According to DFT (LDA), HgMg5O6 (P-3m1, No. 164) has a computed bandgap of 1.4 eV.
At the DFT-r2SCAN level, AgCd2GaSe4 (Pmn21, No. 31) (on the lattice of AgCd2GaS4) (remark: without LO-TO splitting) shows a highest-frequency Γ mode without LO–TO splitting of 296 cm^-1.
According to EAM (force field), Mo5Ta (Cmmm, No. 65) (+2% biaxial strain in the (001) plane, other dimensions held) (remark: without LO-TO splitting) has a highest-frequency Γ mode without LO–TO splitting of 259 cm^-1.
According to PET-OMAD-S (machine-learned potential), In2BiSbSe4 (P2/m) (-0.8% biaxial strain in the (001) plane) has a cell volume per atom of 27 A^3/atom.
At the TM level, AgAuSr2 (P4/mmm, No. 123) shows a DOS near E_F (about ±0.2 eV) of 0.725 states/eV per atom and a mean Fermi velocity ⟨v_F⟩ of 5.218 10⁵ m/s.
At the GFN1-xTB (tight binding) level, NaAg4Br5 (I4/mmm) (-0.8% biaxial strain in the (001) plane) shows a computed minimum direct energy gap of 2.513 eV.
According to r2SCAN+D3(BJ), O6Ra2SnZr (Fm-3m, No. 225) (-1% biaxial strain in the (001) plane) has a computed bandgap of 4.6 eV.
At the DFT-r2SCAN level, Cu10InSn (C2/m, No. 12) (-2.4% biaxial strain in the (010) plane, other dimensions held) (remark: without LO-TO splitting) shows a highest-frequency Γ mode without LO–TO splitting of 265 cm^-1.